Formula, Symmetry, Case, Theory, Electron affinity [eV]
Ag2GeTe3, Cmc21, "(110) surface, 13.2 Å film", HISS, 4.29
CuKO2, Cmcm, "(100) surface plane, 8.9 Å thick film", HSE06, 2.40